First-principles data

* GaMe3 adsorbed on GaN(0001), with NH2 on three in four of the top Ga atoms and NH3 on the rest, molecular adsorbate, areal density 0.95 nm⁻²: r²SCAN+rVV10 (remark: the slab has an unscreened polarization field) deformation energy of the surface 0.22 eV, adsorbate preparation energy 0.36 eV, interaction term of the adsorption energy, with adsorbate and surface in their deformed geometries -1.40 eV, E_c^nl contribution to E_ads -0.37 eV
* AlN, defect pair of B replacing Al and an Al vacancy, defect charge of -3: r2SCAN meta-GGA QTAIM charge of a single N atom 3.2 Å away from the defect centre -2.32 e, QTAIM charge of a single Al atom 3.4 Å away from the defect centre 2.39 e, QTAIM charge of a single N atom 3.5 Å away from the defect centre -2.33 e, 4-atom average of the Al net atomic charge (Bader) at 4.0 Å from the defect center 2.39 e, 2-atom average of the Al net atomic charge (Bader) at 4.1 Å from the defect center 2.39 e
* reaction acac* → CH3CCHC(CH3)O* + O* on Si-terminated CoSi2(111), acac: acetylacetonate: harmonic transition-state theory on r²SCAN+rVV10//rev-vdW-DF2 (remark: the same calculation in rev-vdW-DF2 missed its lab check on barriers) log10 of the forward rate constant in s⁻¹ at 200 °C 7.8, log10 of the forward rate constant in s⁻¹ at 300 °C 8.4, log10 of the forward rate constant in s⁻¹ at 400 °C 8.8, log10(k_rev/s⁻¹) at 300 °C, per site at unit coverages 8.5
* aniline adsorbed on a free monolayer of h-BN, molecular adsorbate, areal density 0.74 nm⁻²: r²SCAN+rVV10 deformation energy of the surface 0.01 eV, adsorbate preparation energy 0.00 eV, interaction term of the adsorption energy, with adsorbate and surface in their deformed geometries -0.58 eV, E_c^nl contribution to E_ads -0.34 eV
* reaction 15/16 Mo3Si(s) + SiH3Cl(g) → 9/16 Mo5Si3(s) + 1/4 SiCl4(g) + 3/2 H2(g): optB88-vdW//rev-vdW-DF2 (remark: not checked against measurements) ΔE_rxn (electronic) -0.60 eV, Δ_rG at 200 °C, p_i = 1 bar for every gas -0.94 eV, Δ_rG at 300 °C, p_i = 1 bar for every gas -1.00 eV, Δ_rG at 400 °C, p_i = 1 bar for every gas -1.06 eV
* amorphous InGaZnO_x (In/Ga/Zn molar ratio 1/1/4), O atom (bonded to 1 In and 3 Zn; 3.34 Å from the defect) at an O vacancy (charge +2; the missing O was bonded to 1 In and 3 Zn; nearest metals Zn at 2.4 Å, Zn at 2.4 Å, Zn at 2.4 Å, In at 2.6 Å and Zn at 3.1 Å): r2SCAN meta-GGA (remark: not checked against measurements; a learned potential made the glass; includes a lasting rearrangement of the glass; without the cell's charged background, about 0.2 eV higher per unit of positive charge; with the core hole its sign may differ) initial-state O 1s core-level binding energy shift relative to the O average in the defect-free film 0.45 eV, O 1s binding energy shift in the initial-state approximation, relative to the same atom without the defect 0.29 eV
* F at the Σ5 (210)[001] symmetric tilt grain boundary in fcc Ir, substituting for Ir, 6.05 solute atoms per nm²: r²SCAN + Landauer transport (remark: this method missed its lab check on pure metals' clean boundaries; the solute changed the boundary's structure; may not be converged) impurity-induced excess boundary resistance (resistance × area) 0.336 fΩ m², RA 0.793 fΩ m², mean reflection coefficient for electrons 61.9 %, Landauer–Büttiker conductance per unit area 0.7806 ×10¹⁵ S/m²
* α-Co, substitutional vanadium: RPBE (remark: this method missed its lab check) relaxation volume 1.1 Å^3, strain derivative of the formation energy under tensile biaxial strain in the (001) plane -29 meV/%, ∂E_form/∂ε for [100] uniaxial loading with free lateral relaxation, tensile strain positive -8 meV/%
* pristine molybdenum (110) substrate, C atom (bonded to 2 H and 2 C; one of 2 alike) of intact adsorbed BuSH, adsorbate coverage of 0.89 per nm²: PBEsol ΔSCF on r²SCAN+rVV10 geometries (remark: its lab check passed, but had no case like this; at best metastable, as a reacted form is lower; the hole is probably overscreened in this small cell; a charge-transfer final state, so the main line may lie higher) Fermi-referenced C 1s XPS binding energy calibrated to a single measured peak 285.12 eV
* interstitial O2 in amorphous InGaZnO_x (In:Ga:Zn = 4:1:1), charge -1, as a superoxide ion, with O bonded to Zn at 2.11 Å, and O bonded to Ga at 1.99 Å, In at 2.47 Å: r2SCAN meta-GGA (remark: a learned potential made the glass) distance between the two bonded oxygen atoms 1.329 Å, harmonic wavenumber of the highest localised defect vibration (host immobilised) 1121 cm^-1, mean atoms-in-molecules (AIM) charge of that oxygen -0.43 e
* fluorinated silicate glass (SiOF) containing 7 at.% F (Si36F8O68 cell), reaction Si-F + H2 → Si-H + HF of one molecule with one Si-F bond, lowest obtained in a survey of bonds of the same type: r²SCAN+rVV10 (remark: this method missed its lab check on reaction energies; the glass is a bond-switching model) reaction energy E_rxn (w.r.t. the isolated molecule and bare glass, by-product outgassed, negative if downhill) 1.44 eV
* Hf3Ir5B2 (space group P4/mbm), r2SCAN structure: PBEsol + Boltzmann transport with a constant mean free path (remark: not checked against measurements) transverse orbital magnetoresistance Δρ/ρ at Bλ = 100 T nm (averaged over three axes) 0.89 %, transverse orbital magnetoresistance Δρ/ρ at Bλ = 1000 T nm (averaged over three axes) 56 %, longitudinal orbital magnetoresistance Δρ/ρ at Bℓ = 100 T nm, averaged over three axes 0.40 %, longitudinal orbital magnetoresistance Δρ/ρ at Bℓ = 1000 T nm, averaged over three axes 14 %
* beta-Si3N4, H(i) diffusion, path: the lowest for long-range travel along one line, charge +1: r2SCAN meta-GGA (remark: not checked against measurements) migration barrier 1.23 eV, pressure derivative of the migration barrier, dE_m/dP -0.9 Å^3, ∂E_m/∂ε_biax in the (001) plane, tensile strain positive 11 meV/%, (∂E_m/∂ε)_min over orientations, uniaxial stress along [100], tension positive -31 meV/%, maximum strain derivative of the migration barrier over orientations, uniaxial stress along [100] (tensile strain positive) 36 meV/%
* Si-Si bond-breaking attack of OH⁻(aq) on the Si(OH)3-SiH3 cluster model of silicon, associative pathway, 3 additional explicit waters, etchant concentration 1 mol/L: PBE0-D3(BJ)/SMD//B3LYP-D4 (remark: this method missed its lab check) ΔG_RC relative to isolated reactants (T = 25 °C) -17.8 kJ mol⁻¹, ΔG_TS1 referenced to the separate reactants (Si–O bond making and H transfer, T = 25 °C) 36.2 kJ mol⁻¹, free energy of intermediate 1 (adduct) at 25 °C with respect to the separated reactants 19.1 kJ mol⁻¹, ΔG(separated reactants → TS2) for Si–Si bond cleavage at 25 °C 23.5 kJ mol⁻¹, Gibbs free energy of the second intermediate (bond cleaved, new group on the central atom) relative to the separated reactants at 25 °C -20.6 kJ mol⁻¹, G_rel of the 3rd TS (H transfer, T = 25 °C, zero at separated reactants) -14.8 kJ mol⁻¹
* amorphous InGaZnO_x (In/Ga/Zn molar ratio 3/1/2), O atom (bonded to 3 In and 1 Zn; 3.98 Å from the defect) at an O vacancy holding two H (charge +2; as one H on metal and a hydroxyl; the missing O was bonded to 2 In, 1 Ga and 1 Zn; nearest metals In at 2.0 Å, In at 2.2 Å, Ga at 2.2 Å, Zn at 2.9 Å and Ga at 3.4 Å): r2SCAN meta-GGA (remark: not checked against measurements; a learned potential made the glass; without the cell's charged background, about 0.2 eV higher per unit of positive charge; with the core hole its sign may differ) initial-state O 1s core-level binding energy shift relative to the O average in the defect-free film 0.21 eV, O 1s binding energy shift in the initial-state approximation, relative to the same atom without the defect 0.07 eV
* BaTiO3 (perovskite, 8 f.u. cell, 1 Ga in place of Ti, 1 F in place of O), zero-stress geometry with Cm symmetry, lowest-energy atomic arrangement found, axes chosen so that a_pc ≤ b_pc ≤ c_pc: DFT-LDA (remark: not checked against measurements; includes local shifts around the defects) polar displacement parallel to a averaged over titanium sites 0.019 Å, average polar displacement of Ti along b 0.019 Å, polar displacement parallel to c averaged over titanium sites 0.128 Å